Calculated properties

1. EuGeSbO₆ (P312, #149): DFT (r2SCAN) theoretical smallest valence-to-conduction band separation at the same k-point 0.65 eV